First-principles data

1. SrZnO₂ (space group Pnma, no. 62), partner: Pt(111): r2SCAN+rVV10 work of adhesion to Pt(111) by r2SCAN+rVV10 1.29 J/m²
2. cubic SrTiO₃(100) on rhombohedral BaTiO₃(11-20), fit 2: r2SCAN+rVV10 with HSE06 band edges valence offset (film less substrate) 0.110 eV, conduction offset (film less substrate) -0.221 eV; vs experiment: the interface of SrTiO3 with BaTiO3: valence band offset = 0 eV (in size)